r²SCAN predicts that the TiHf2O6(001) surface in No. 136 (18.7 Å thick film) has a theoretical lowest direct band-gap energy E_dir of 3.148 eV. HSE06@PBE gives Rb2SiF6 in No. 225 a theoretical lowest direct band-gap energy E_dir of 9.604 eV. HSE06 gives the Sc2Te3(010) surface in No. 12 (18.2 Å thick film) a theoretical lowest direct band-gap energy E_dir of 0.999 eV. HISS gives the (110) surface of In2HfCl2Br4 in C2/m (11.7 Å film) a theoretical lowest direct band-gap energy E_dir of 3.987 eV. HSE06 gives NaCsTe in No. 129 a theoretical lowest direct band-gap energy E_dir of 2.889 eV. PBEsol gives the Ba2CN2I2(010) surface in No. 12 (11.9 Å thick film) a theoretical lowest direct band-gap energy E_dir of 3.188 eV. LDA gives the BaSiTe3(001) surface in No. 2 (7.9 Å thick film) a theoretical lowest direct band-gap energy E_dir of 1.282 eV. HISS+SOC gives the BiK3O4(010) surface in No. 2 (12.3 Å thick film) a theoretical lowest direct band-gap energy E_dir of 3.571 eV.